First-principles data

1. lithium strontium tin sulfide Li2SrSnS4 (space group I-42m), -1.2% [100] uniaxial strain: DFT-PBEsol (remark: without LO-TO splitting) maximum zone-center phonon frequency (no LO-TO splitting) 388 cm^-1
2. W-Re compound WRe (space group Cmmm), +2% biaxial (100) strain at constant perpendicular cell length: DFT-PBE (remark: doubtful: differences from other cells or methods may come from unequal k-meshes, smearings or other settings; without LO-TO splitting) maximum zone-center phonon frequency (no LO-TO splitting) 177 cm^-1
3. Zr-Ag compound Zr3Ag (space group Pm-3m): EAM (force field) (remark: without LO-TO splitting) maximum zone-center phonon frequency (no LO-TO splitting) 198 cm^-1
4. InGa3Se3S (space group P3m1), +4.5% uniaxial strain along [1-100]: PET-MAD-S 1.6+D3(BJ) (machine-learned potential) (remark: without LO-TO splitting) maximum zone-center phonon frequency (no LO-TO splitting) 303 cm^-1